Calculated properties

MnAl2O4 in Fd-3m, on the lattice of MnV2O4 | optB86b-vdW+U | magnetic moment: 0.7 Bohr magnetons per atom
CrCuSeTe in P3m1, +1.6% uniaxial strain along [0001] | GGA-PBE | magnetic moment: 0.8 Bohr magnetons per atom
NiCoNa3O4 in #63 | r²SCAN | magnetic moment: 0.2 Bohr magnetons per atom
β-Fe2PO5, +2% equibiaxial strain in (001), other strain components zero | GGA-PBEsol | magnetic moment: 0.0 Bohr magnetons per atom
MnNb4C2S4 in #10, under uniaxial strain of +1% in the [100] direction | GGA-PBEsol | magnetic moment: 0.1 Bohr magnetons per atom
MnMgSeTe in #6 | LDA | magnetic moment: 0.0 Bohr magnetons per atom
CoRu2 in Fm-3m, on the lattice of CoCu2 | r²SCAN | magnetic moment: 0.7 Bohr magnetons per atom
FeTiSr2O6 in #225 | r²SCAN (remark: doubtful: the run may have ended in a false, metastable or unconverged electronic or spin state) | magnetic moment: 0.2 Bohr magnetons per atom